Ni7Ag (Fm-3m), on the lattice of Pd7Ag; PBEsol+SOC; theoretical band gap 0.00 eV
orthorhombic K$_{2}$SnBrI$_{3}$ (Immm); r2SCAN; hole mass (harmonic mean over directions) 0.129 m_e